NiCs2O3 in Cmcm
functional: r²SCAN
energy of formation: -1.2 eV per atom

OsIrSbTe3 in P21
functional: r²SCAN
energy of formation: -0.3 eV per atom

Cs2SbI6 in Fm-3m
functional: r²SCAN
energy of formation: -1.0 eV per atom

V2SrO6 in Cc
functional: r²SCAN
energy of formation: -2.8 eV per atom

Cs2KSrF6 in Fm-3m
functional: r²SCAN
energy of formation: -2.9 eV per atom

Sc2CS in R-3m
functional: r2SCAN+rVV10
energy of formation: -1.6 eV per atom

Ca3Mg3Sb4 in R-3m
functional: r²SCAN
energy of formation: -0.9 eV per atom

L-SbOF in Pnma
functional: r2SCAN+rVV10
energy of formation: -1.9 eV per atom